First-principles data

The Sn(In)–Mg(In) center in bixbyite In2O3 (Ia-3) (defect charge +1, S = 1/2, In positions (6 × O, d_avg = 2.18 Å) and (6 × O, d_avg = 2.19 Å), ~C1 point symmetry) was studied in hybrid DFT (HSE06), where its integrated spin density summed over all In sites equals -0.02 electrons, its integrated spin density summed over all Mg sites equals -0.01 electrons, its integrated spin density summed over all O sites equals 1.03 electrons and its integrated spin density summed over all Sn sites equals 0.00 electrons.